Simulation summary

trigonal W2Mg2Li2O9 in P-3c1 by r2SCAN => electronic part of the relative permittivity at the r²SCAN level 3.82
SrHCl in P4/nmm by r2SCAN => electronic part of the relative permittivity at the r²SCAN level 3.36
tetragonal YKFr2Cl6 in I4/m by r2SCAN => electronic part of the relative permittivity at the r²SCAN level 2.57
orthorhombic CeSr2O4 in Pbam by r2SCAN => electronic part of the relative permittivity at the r²SCAN level 4.08
rhombohedral SiPO3N in R3 by r2SCAN => electronic part of the relative permittivity at the r²SCAN level 2.04
zavaritskite (BiOF) by r2SCAN => electronic part of the relative permittivity at the r²SCAN level 4.59
hexagonal AlCsF4 in P-62m by r2SCAN => electronic part of the relative permittivity at the r²SCAN level 2.08
Ag2TiBr6 in R-3 by r2SCAN => electronic part of the relative permittivity at the r²SCAN level 6.11
orthorhombic HfCsF5 in Pnma by r2SCAN => electronic part of the relative permittivity at the r²SCAN level 2.10
tetragonal BiOCl by r2SCAN => electronic part of the relative permittivity at the r²SCAN level 5.58
CdP4 in P21/c by r2SCAN => electronic part of the relative permittivity at the r²SCAN level 11.28
monoclinic TaOI3 in C2/m by r2SCAN => electronic part of the relative permittivity at the r²SCAN level 5.84